DFT results

| Compound | Symmetry | System | Theory | Remark | Result |
|---|---|---|---|---|---|
| monoclinic CrV$_3$O$_9$(100) slab | C2/c | - | r²SCAN | - | ΔE$_{ads}$(H$_2$O) at a metal/metalloid cation site -1.44 eV; ΔE$_{ads}$(NH$_3$) at a metal/metalloid cation site -1.76 eV |
| orthorhombic NiZnAs(211) slab | Pnma | spin-unpolarized | r²SCAN | - | surface energy γ 0.75 J/m² |
| Na2Mg2Zr4Ru3 | I4/mmm | - | r²SCAN | - | B$_0$ 54 GPa |
| monoclinic Co$_5$Ni$_2$(31$\bar{1}$) slab | C2/m | - | r²SCAN | - | surface energy γ 2.27 J/m² |
| monoclinic NdTiO$_3$Cl | C2/m | - | HSE | - | cell volume per atom 15.9 A^3/atom |
| rhombohedral La$_2$FeAlO$_6$(01$\bar{1}$5) slab | R$\bar{3}$ | - | r²SCAN+U | - | surface energy γ 1.42 J/m² |
| triclinic PbFe$_7$(SO$_4$)$_8$(OH)$_7$·H$_2$O | P1 | - | r²SCAN+U+rVV10 | - | highest magnetic moment on any atom 4.05 μB; μ$_{0M}$ 0.00 T; energy of the lowest non-ferromagnetic order relative to the ferromagnetic state -60 meV per magnetic atom |
| orthorhombic Ni$_3$Pt$_7$Si | Cmcm | - | r²SCAN | - | D$_{calc}$ 16.39 g/cc; E$_{hull}$ (compound itself excluded from the hull) 133 meV atom⁻¹; E$_{coh}$ 5.48 eV/atom; electronic DOS g(E$_F$) 0.70 per eV per atom |
| W2Sb2O11 | R32 | - | r²SCAN+D4 | - | cell volume per atom 14.5 A^3/atom |
| Cu2GeS3 | Imm2 | - | r²SCAN, harmonic | - | r2SCAN frequency of the lowest optical mode at Γ (negative values denote imaginary frequencies) 69 cm-1; highest Γ-point phonon frequency without LO-TO splitting (r2SCAN) 397 cm-1; min. cell-doubling phonon freq. (r2SCAN, imaginary as negative) 55 cm-1; maximum phonon frequency (r2SCAN) 408 cm-1; mean vibrational frequency from the r²SCAN functional 206 cm-1; ω$_{upper}$/ω$_{lower}$ of the lowest phonon gap (r2SCAN, 1 if none) 1.29 |
| TiTaFe4Al2 | P4/mmm | - | r²SCAN | the magnetic order is undecided | net magnetic moment μ 0.11 Bohr magnetons per atom |
| rhombohedral Y$_2$GeSe | R$\bar{3}$m | - | HSE | - | cell volume per atom 25.0 A^3/atom |
| MoPt2-type VPt$_2$(031) slab | - | - | r²SCAN | - | surface energy γ 2.07 J/m² |
| chalcopyrite InAlAs2 | I-42d | - | r²SCAN | - | D$_{calc}$ 4.76 g/cc; E$_{hull}$ (compound itself excluded from the hull) 2 meV atom⁻¹; E$_{coh}$ 3.44 eV/atom |
| rhombohedral Ba$_2$Pb$_2$As$_2$O | R$\bar{3}$m | - | vdW-DF3-opt2 | - | net magnetic moment μ 0.00 Bohr magnetons per atom |
| TlLuO2 | R-3m | - | HSE | - | calculated direct gap E$_g$^dir 2.14 eV; calculated E$_g$^SOC 1.80 eV |